Calculated properties

ScNi4B (P6/mmm) by DFT-PBE => net magnetic moment μ 0.00 μ_B/atom
Prussian blue analogue CsMnCr(CN)$_{6}$ by DFT (r2SCAN) => net magnetic moment μ 0.13 μ_B/atom
VSiSb (#129) by DFT-PBE => net magnetic moment μ 0.00 μ_B/atom
K$_{3}$Mo$_{4}$O$_{12}$ (#123) by DFT (r2SCAN) => net magnetic moment μ 0.00 μ_B/atom
LaMn$_{2}$GeN (#63) by DFT (r2SCAN) => net magnetic moment μ 0.00 μ_B/atom
N$_{2}$O$_{3}$ (#11) by r²SCAN+D4 => net magnetic moment μ 0.00 μ_B/atom
Cs3Ag4C16F7 (Pm) by r²SCAN+rVV10 => net magnetic moment μ 0.00 μ_B/atom
LiEuO$_{2}$ (#62) by DFT (r2SCAN) => net magnetic moment μ 1.50 μ_B/atom
TbCuGe (#186) by DFT (r2SCAN) (remark: 4f moments left out) => net magnetic moment μ 0.00 μ_B/atom
D019 La$_{3}$Al by DFT (r2SCAN) => net magnetic moment μ 0.00 μ_B/atom
LiB$_{3}$O$_{5}$ (#33) by DFT (r2SCAN) => net magnetic moment μ 0.00 μ_B/atom
VMnNi$_{6}$ (#123) by r²SCAN+rVV10 => net magnetic moment μ 0.65 μ_B/atom
PbNiO$_{3}$ (#62) by r²SCAN+U => net magnetic moment μ 0.00 μ_B/atom
TiCo$_{2}$As (#225) by DFT (r2SCAN) => net magnetic moment μ 0.70 μ_B/atom
TiVN$_{2}$ (#166) by DFT (r2SCAN) => net magnetic moment μ 0.00 μ_B/atom
CsAuO (#63) by DFT (r2SCAN) => net magnetic moment μ 0.00 μ_B/atom
BaPBr (#63) by DFT-PBE => net magnetic moment μ 0.00 μ_B/atom
Cs3Sb2Te3 (R3) by r²SCAN+rVV10 => net magnetic moment μ 0.00 μ_B/atom
CrAl$_{2}$H$_{6}$ (#225) by DFT (r2SCAN) => net magnetic moment μ 0.00 μ_B/atom
Se (#229) by DFT-PBE => net magnetic moment μ 0.00 μ_B/atom
Cs$_{3}$MgBr$_{4}$Cl (#140) by DFT (r2SCAN) => net magnetic moment μ 0.00 μ_B/atom
Tm$_{2}$AlSi$_{2}$ (#71) by DFT-PBE (remark: 4f moments left out) => net magnetic moment μ 0.00 μ_B/atom
Hf$_{2}$Co$_{2}$SbAs (#115) by DFT (r2SCAN) => net magnetic moment μ 0.00 μ_B/atom
MgCuAs (#65) by DFT (r2SCAN) => net magnetic moment μ 0.00 μ_B/atom